Formula, Symmetry, Case, Functional, Remark, Result
RuTe2Th3, #12, -, r²SCAN, -, minimum anti-site pair energy 0.91 eV
fergusonite NbNdO4, -, -, r²SCAN, -, ΔH_f -3.40 eV per atom
Ti5Al2C3, R-3m, dilute H solute, r²SCAN, -, heat of solution of hydrogen on the carbon sublattice -0.03 eV; C-site substitutional solution enthalpy of H at solute saturation 0.87 eV; H_C defect relaxation volume ΔV_rel -2.2 Å³
Ca2Pt3O8, C2/m, -, HSE06, -, computed E_g 3.16 eV
OReSc3, #12, -, r²SCAN, -, rigidity modulus 75 GPa; Young's modulus 188 GPa
La4Co3O9, Pnma, (100) surface, r²SCAN, -, ionization potential 3.82 eV
AgCl32Li23Mn4, #12, -, r²SCAN+U, -, bulk modulus K 31 GPa
CaGeNi, #129, -, revTPSS, -, total magnetic moment per atom 0.00 μ_B/atom
TbPtAs, P63/mmc, -, r²SCAN, 4f levels left out, computed E_g 0.00 eV
CaLa2B10O19, C2, -, r²SCAN, -, ΔH_f -2.93 eV per atom
Ba3KPt8, #160, (01-12)-oriented surface, r²SCAN, -, surface energy 0.94 J m⁻²
As4GeZn2, #62, (001)-oriented surface, RPBE, -, E_ads(O) from RPBE 0.92 eV; energy of adsorption of CO (GGA-RPBE) -0.02 eV; energy of adsorption of O minus that of CO using the Hammer–Hansen–Nørskov revised PBE (RPBE) functional 0.94 eV
GeP4SnZn2, #82, -, "the study of doping limits (r²SCAN+rVV10, against HSE06's band edges)", -, "E_C − E_F at the n-type doping limit 0.45 eV; p-type Fermi level limit above E_v -0.05 eV; min(n-type doping limit below CBM, p-type doping limit above VBM) -0.05 eV"
AlGa2InO6, #8, -, HSE06, -, computed direct gap E_g^dir 4.11 eV
SiTeY2, #166, (10-14)-oriented surface, the study of adsorption in HSE06+D4 (starting from r²SCAN+rVV10's structures), -, ΔE_S* (HSE06+D4) -2.11 eV
Cd2SeTe3Zn2, #5, -, r²SCAN+rVV10, -, mean atomic volume 29.6 Å^3/atom
BiLa3Ni3, #63, -, r²SCAN+rVV10, -, bulk modulus K 67 GPa
O7Rb2Tl2V2, #164, -, r²SCAN, -, ΔH_f -2.20 eV per atom
rock-salt MgS, #225, -, a fit to the RPA's screening (on r²SCAN's bands), -, range-separation parameter 1.28 Å⁻¹
Al2PSb, #122, -, HSEsol, -, computed E_g 1.71 eV
Nb3AlC2, P63/mmc, -, LDA, -, rigidity modulus 152 GPa; Young's modulus 371 GPa
B20 OsSi, -, -, r²SCAN, -, rigidity modulus 88 GPa; Young's modulus 234 GPa
Sr2CaUO6, P21/c, -, r²SCAN, -, total magnetic moment per atom 0.00 μ_B/atom
Al2Au2Th, #139, -, r²SCAN, -, ΔH_f -0.68 eV per atom
MoNTa, #129, -, "RPA on RPBE's orbitals, for r²SCAN's lowest face", -, RPA surface energy 1.78 J m⁻²
AlVW2O8, P2/c, -, r²SCANh, -, largest local moment 1.51 μB; volume magnetization μ_0M 0.00 T; energetic preference for ferromagnetism over the lowest-lying alternative ordering -1 meV per magnetic atom
BPd3Sr, #221, -, r²SCAN, -, ΔH_f -0.46 eV per atom
RhScSi2, #62, -, r²SCAN, -, E_surf for the lowest-energy termination of the most easily formed face 1.57 J m⁻²; work function of the most stable termination of the lowest-energy surface 4.31 eV
BaCaMoO6Sr, #216, -, r²SCAN, -, computed E_g 2.47 eV
Be3As2, I41/acd, no spin, r²SCAN+rVV10, -, computed direct gap E_g^dir 1.01 eV
Nb2PtSe7, #12, -, r²SCAN+D4, -, elongation ratio of the Wulff shape 1.41; flatness of the minimum-surface-energy crystal shape 2.76; relative area of the most exposed facet family in the Wulff construction 60 %; area-weighted mean surface energy from the Wulff construction 0.32 J m⁻²; ΔE_f (5 nm particle) -0.667 eV per atom; equilibrium morphology sphericity 0.71
CdO3Zn2, #9, -, r²SCAN+rVV10, -, ΔH_f -1.49 eV per atom